Simulation summary

r2SCAN, quasi-harmonic to first order run on CaB2C14 (space group Cmm2) finished: mean linear thermal expansion at 300 K by r2SCAN = 0.0 10⁻⁶/K, mean linear thermal expansion from 300 to 1000 K by r2SCAN = 2.1 10⁻⁶/K, mean Grüneisen parameter at 300 K by r2SCAN = 0.00, thermal pressure coefficient at 300 K by r2SCAN = 0.00 MPa/K
r2SCAN, quasi-harmonic to first order run on Th3Y5B20 (space group P1) finished: mean linear thermal expansion at 300 K by r2SCAN = 5.8 10⁻⁶/K, mean linear thermal expansion from 300 to 1000 K by r2SCAN = 7.6 10⁻⁶/K, mean Grüneisen parameter at 300 K by r2SCAN = 1.10, thermal pressure coefficient at 300 K by r2SCAN = 2.33 MPa/K